First-principles data

CaYS2 (P4/mmm) / DFT-r2SCAN / cell volume per atom 21.8 Å³ per atom